Simulation summary

Q: What does DFT-HSE06 give for the (110) surface of NbBO4 in I41/amd (ending in 2 O over NbB, from the bulk band edges)?
A: The CBM depth below vacuum is 4.95 eV.

Task: estimate the r2SCAN+rVV10 result for the AgAlTeSe(11-1) surface in Cc, #9 (Ag termination above Se, from the bulk band edges).
Answer: CBM depth below vacuum 3.88 eV

Q: What does DFT-HSE06 give for the LaSi2P6(130) surface in Cmc2_1, #36 (P (out of LaSiP2) termination above P, 3 P, LaSiP (out of LaSiP2) and LaSiP, from the bulk band edges)?
A: The CBM depth below vacuum is 3.81 eV.

Q: What does DFT-HSE06 give for the Ba2MgC6O6N6(01-12) surface in R-3, #148 (O (out of CO) termination above Ba, C (out of CO) and N, from the bulk band edges)?
A: The CBM depth below vacuum is 1.36 eV.